First-principles data

rutile titanium dioxide, point defect Ru_{Ti}, total magnetic moment 2 μB for q = 0 and 1 μB for q = -1 / HISS (remark: depends on the cell's size; this method missed its lab check) / transition level above valence band (0/-1): 2.57 eV / transition level below conduction band (0/-1): 1.59 eV
ferroelectric orthorhombic hafnium oxide, (C_{O} + Zr_{Hf}) complex, charge +1, at a 4-fold site of O, C1 symmetry, local vibrational mode: the only one, mainly a stretch of O-C / HSE06 at r²SCAN's lattice (remark: its lab check passed, but had no case like this) / harmonic wavenumber: 1007 cm-1